Si(100)-(2×1) passivated with one H per dimer atom (two per dimer), etch step H2O2(g) → H2O (near the surface, with no covalent bond to it) + O (on the site's own Si and its neighbour Si), with the surface's Si-Si (the named bond) parted (the first reaction of H2O2 near the Si-Si dimer bond of (*Ge)(*Si)(*SiH)SiH; Ge in place of one of the site's Si neighbours), 1.18 nm² slab cell by HSE06-D3(BJ)//r²SCAN+rVV10 with a CCSD(T) cluster correction (remark: not checked against measurements) => adsorption energy before reaction (negative if bound) -0.21 eV, reaction energy (from the separated reactants to the product) -5.53 eV